First-principles data

SCAN gives NbMoS4 [P-6m2] a density of states within about 0.4 eV of the Fermi level of 0.348 states/eV per atom.